DFT results

| formula | system | method | remark | shortest Zn_ads–Hf_surf bond distance [Å] | largest change in Zn–C bond distance upon adsorption [Å] |
|---|---|---|---|---|---|
| ZnEt2 adsorbed on amorphous HfO2 with 6.7 OH per nm² | coverage 0.84 per nm², intact | r2SCAN+rVV10 | one small patch, and a learned potential made the glass | 3.29 | 0.052 |